La₄P₃F (space group Cmmm) by r2SCAN+rVV10 => real part of the relative permittivity at 633 nm 5.8, imaginary permittivity ε″ at 633 nm 3.1